Simulation summary

* cell of 16 CaO formula units in the NaCl structure with 4 Mg substituting for Ca, single quasi-random supercell, zero stress: r2SCAN+rVV10 (remark: not checked against measurements) excess energy relative to 0.75 rock-salt CaO and 0.25 rock-salt MgO 158.2 meV per formula unit